When Co₅NiTi (P4/mmm) is calculated with EAM (force field) (remark: doubtful: it relaxed to a cell whose proportions differ from the given one's by over 8%), the C44 is 80.99 GPa and the Poisson's ratio (Voigt–Reuss–Hill average) is 0.350.

We ran AM05 on BeNaSb (P6̄m2) and found that its C44 is 4.88 GPa and its Poisson's ratio (Voigt–Reuss–Hill average) is 0.273.